Q: What does r²SCAN+D3(BJ) give for VMoS2Te2 [No. 156] (remark: doubtful: it includes the strain energy of another functional's geometry)?
A: The formation energy per atom is -0.7 eV atom⁻¹.

Task: estimate the optB88-vdW result for Pt2Si3C3Sn2 [No. 156] (remark: doubtful: it includes the strain energy of another functional's geometry).
Answer: formation energy per atom 0.2 eV atom⁻¹

Q: What does MACE-MPA-0 (machine-learned potential) give for SnLa2SrO6 [No. 155]?
A: The formation energy per atom is -2.7 eV atom⁻¹.

Task: estimate the PBE result for La2RuAlO6 [P4/mmm].
Answer: formation energy per atom -2.7 eV atom⁻¹

Task: estimate the PBE+rVV10L result for NiFeO3 [No. 148] (remark: doubtful: it includes the strain energy of another functional's geometry).
Answer: formation energy per atom -1.1 eV atom⁻¹

Task: estimate the PBE result for Sr2Ag2AsPb [No. 187].
Answer: formation energy per atom -0.5 eV atom⁻¹

Q: What does LDA give for AlAuOSe [No. 25] (remark: doubtful: it includes the strain energy of another functional's geometry)?
A: The formation energy per atom is -1.0 eV atom⁻¹.

Task: estimate the vdW-DF-cx result for Mo2SeTe3 [No. 11] (remark: doubtful: it includes the strain energy of another functional's geometry).
Answer: formation energy per atom -0.3 eV atom⁻¹

Task: estimate the PET-OMat-S (machine-learned potential) result for PdPtSi2 [No. 26].
Answer: formation energy per atom -0.6 eV atom⁻¹

Task: estimate the PET-OMat-S (machine-learned potential) result for CuPbNa2Br6 [No. 225].
Answer: formation energy per atom -1.0 eV atom⁻¹

Q: What does MACE-MPA-0 (machine-learned potential) give for CdBe3O4 [No. 121]?
A: The formation energy per atom is -2.2 eV atom⁻¹.

Task: estimate the PBEsol result for VCoO4 [No. 65] (remark: doubtful: it includes the strain energy of another functional's geometry).
Answer: formation energy per atom -1.8 eV atom⁻¹

Task: estimate the PBEsol result for NiCoMoSi6 [No. 107].
Answer: formation energy per atom -0.4 eV atom⁻¹

Task: estimate the optB88-vdW result for MgGeO3 [C2/c].
Answer: formation energy per atom -2.4 eV atom⁻¹
As measured, MgGeO3 (phase not stated) has a formation enthalpy of -1208.3 kJ/mol, or -2.5046 eV/atom (298 K).

Q: What does PBE give for Mg2SSe [No. 115]?
A: The formation energy per atom is -1.3 eV atom⁻¹.

Task: estimate the r²SCAN result for WTeReO9 [No. 156] (remark: doubtful: it includes the strain energy of another functional's geometry).
Answer: formation energy per atom -1.5 eV atom⁻¹

Q: What does PBE give for Sn5STe4 [No. 139]?
A: The formation energy per atom is -0.3 eV atom⁻¹.

Task: estimate the PBE result for AlInGaN3 [No. 156].
Answer: formation energy per atom -0.2 eV atom⁻¹

Q: What does PBE give for TiZrN2 [No. 123]?
A: The formation energy per atom is -1.7 eV atom⁻¹.

Task: estimate the LDA result for B2NP [P-6m2].
Answer: formation energy per atom 0.1 eV atom⁻¹

Q: What does SCAN give for Zr2LaNaO6 [No. 225] (remark: doubtful: it includes the strain energy of another functional's geometry)?
A: The formation energy per atom is -3.4 eV atom⁻¹.

Task: estimate the PBE result for PbSi2N4 [No. 11] (remark: doubtful: it includes the strain energy of another functional's geometry).
Answer: formation energy per atom -0.3 eV atom⁻¹

Q: What does PET-OMat-S (machine-learned potential) give for LiCuZrS3 [Cmcm]?
A: The formation energy per atom is -1.2 eV atom⁻¹.

Q: What does LDA give for AgRbF3 [No. 221] (started as Cmmm)?
A: The formation energy per atom is -2.0 eV atom⁻¹.

Task: estimate the PET-OMAD-S (machine-learned potential) result for D022 tantalum trialuminide [No. 139].
Answer: formation energy per atom -0.3 eV atom⁻¹
When it is measured, the formation enthalpy is -95.3 kJ/mol (298 K, Knudsen effusion mass spectrometry).

Q: What does SCAN give for Sn3Ge3Si2 [No. 156] (remark: doubtful: it includes the strain energy of another functional's geometry)?
A: The formation energy per atom is 0.1 eV atom⁻¹.

Task: estimate the LDA result for AlInCdO4 [No. 74] (remark: doubtful: it includes the strain energy of another functional's geometry).
Answer: formation energy per atom -2.3 eV atom⁻¹

Task: estimate the PBEsol result for Mn2PI [R-3m] (remark: not the ground state).
Answer: formation energy per atom -0.2 eV atom⁻¹

Task: estimate the optB88-vdW result for Cd3Na2Se4 [No. 215].
Answer: formation energy per atom -0.7 eV atom⁻¹

Q: What does LDA give for Mg4CuAs3 [No. 187] (remark: doubtful: it includes the strain energy of another functional's geometry)?
A: The formation energy per atom is -0.2 eV atom⁻¹.

Task: estimate the rev-vdW-DF2 result for MoSTe [No. 186] (remark: doubtful: it includes the strain energy of another functional's geometry).
Answer: formation energy per atom -0.5 eV atom⁻¹

Q: What does PBE give for Al2SrSi2 [No. 164]?
A: The formation energy per atom is -0.3 eV atom⁻¹.